First-principles data

compound, symmetry, system, method, remark, result
BaInAlTe4, P4/nbm, -, DFT-PBEsol, -, volume 36.0 Å³/atom
SnCd3SSe3, R3m, under 0.5 GPa, rev-vdW-DF2, -, volume 23.8 Å³/atom
Ga2Al2N3As, Cmm2, -, HISS, -, calculated smallest direct gap 0.772 eV
Ti3AlN, P4/mbm, -, WC, doubtful: it includes the strain energy of another functional's geometry, energy of formation -1.16 eV/atom
TaOsRh2, P4/mmm, -, DFT-PBEsol, -, energy of formation -0.43 eV/atom
Bi2Sb4O8S, P-1, -, DFT (LDA), -, hole mass (harmonic mean over directions) 0.906 m_e
V3Cr, Immm, -, DFT-r2SCAN, -, lattice constant a 2.927 Å; lattice constant b 4.160 Å; lattice constant c 8.345 Å; density 6.693 g/cm³; mean distance to the nearest neighbour 2.493 Å
Co4Ni, Immm, +2.4% biaxial strain in the (100) plane, PET-OMat-S (machine-learned potential), -, lowest optical phonon at the zone centre (negative if imaginary) 107.6 cm⁻¹
InBSb2, P-4m2, [100] axis strained uniaxially by +2%, AM05, -, density of states within about 0.2 eV of the Fermi level 0.129 states/eV per atom
Zr2N, Pnnm, -, TM, -, calculated band gap 0.00 eV
Mg4S2SeTe, Cm, -, PBEsol+D3(BJ), -, energy of formation -1.22 eV/atom
YCd2PO6, R-3, -, SevenNet-0 (machine-learned potential), -, volume 11.6 Å³/atom